- Ti in Im-3m: GGA-PBE (remark: doubtful: it includes the strain energy of another functional's geometry) ΔE relative to P6/mmm 117.1 meV atom⁻¹
- WS3 in P4/ncc: PW91 (remark: doubtful: it includes the strain energy of another functional's geometry) ΔE relative to P6/mmm -261.5 meV atom⁻¹